First-principles data

[DFT-PBEsol] TaPt₃ [P4/mmm] (remark: without LO-TO splitting): ω_max(Γ) = 193 cm-1
[DFT-PBEsol] BaPtZn₂Si [I4mm] (remark: without LO-TO splitting): ω_max(Γ) = 312 cm-1